DFT results

Q: What does DFT-HSE06 give for SrNi2As2 [I4/mmm] (+1.5% biaxial strain in the (100) plane)?
A: The atomic volume is 17.9 Å^3/atom.

Task: estimate the DFT-r2SCAN result for BiInO$_{8}$V$_{2}$ [#119].
Answer: atomic volume 13.2 Å^3/atom